DFT results

a substitutional fluorine impurity (F_O) in amorphous InGaZnO₄ (Fermi level at the conduction band minimum, against ½F2 and ½O2) was studied in HSE06 (remark: a learned potential made the glass; not checked against measurements; some sites trap no further electrons), where its standard deviation of the formation energy over sites, charge state +1 equals 0.32 eV.